First-principles data

Task: estimate the HSE06 result for Cs₄SnTe₃S (R3m).
Answer: calculated electronic band gap 2.2 eV

Task: estimate the r²SCAN+rVV10 result for Si substituting for In (site 2 of 3) in In5AlAs4P2 (Pmm2) (1 in 10) (remark: doubtful: it includes the strain energy of another functional's geometry).
Answer: substitution energy E_sub 1.4 eV